At the HSE06 level, a defect pair of a vacancy on the Si sublattice and a vacancy on the C sublattice (VSi–VC) in 3C-SiC (F-43m) (3C polytype, charge -1, spin 1/2, about Cs symmetry, nucleus: C with 4 Si at 1.88 to 1.91 Å, 2.94 Å from the atom with the most spin, mean of 2 alike) shows a principal ¹³C hyperfine coupling constant of smallest magnitude of 12.9 MHz, an intermediate-magnitude principal value of the ¹³C hyperfine tensor of 13.0 MHz, a principal ¹³C hyperfine coupling constant of largest magnitude of 24.1 MHz and a core-polarization contribution to the ¹³C isotropic hyperfine coupling constant of -3.57 MHz.